{"compound": "Hg3Zn3S2Te4", "space_group": "P3m1", "method": "Stillinger-Weber (force field)", "average volume per atom [Å3/atom]": 28}
{"compound": "TiTeHI", "space_group": "R3m", "method": "r²SCAN+D3(BJ)", "average volume per atom [Å3/atom]": 21}